- Sc₆SbAs₂S₃ (C2/m, #12), Sb-121 Moessbauer spectrometry: r²SCAN chemical isomer shift of antimony with respect to InSb 1.43 mm/s, eQV_zz(Sb) -1.14 mm/s, V_zz at the Sb nucleus 2.60 ×10²¹ V/m², electric field gradient asymmetry η at the antimony nucleus 0.08
- CaBiCuSe₃ (P2₁/m, #11): r²SCAN+rVV10 electron effective mass m_e* along the b direction 0.17 m₀, a-axis electron effective mass 0.52 m₀, out-of-plane (⊥ ab) electron effective mass m* 7.5 m₀
- SrLa₃Ti₄O₁₂ (P1, #1): r²SCAN+U shortest Ti–O distance 1.93 Å, shortest La–O distance 2.42 Å, shortest Sr–O distance 2.50 Å
- Ti₃Mn₃Ge₂Si (P-62m, #189): r²SCAN absolute value of the nuclear quadrupole coupling constant of manganese 11.1 MHz, highest zero-field quadrupole resonance frequency of the Mn nuclei 3.22 MHz, V_zz at the Ge nucleus -0.35 ×10²¹ V/m², electric field gradient asymmetry η at the germanium nucleus 0.00, absolute value of the nuclear quadrupole coupling constant of germanium 1.66 MHz, highest zero-field quadrupole resonance frequency of the Ge nuclei 0.276 MHz